| Formula | Space group | Case | Method | Remark | E(0/-) - E_VBM [eV] | E_CBM - E(0/-) [eV] |
|---|---|---|---|---|---|---|
| diamond cubic Si | Fd-3m | interstitial F next to interstitial O, net spin 1 μB at charge 0 and 0 μB at charge -1, in a metastable form at charge 0 | r²SCAN | one charge is never the lowest (negative U); this method missed its lab check | 0.07 | 0.70 |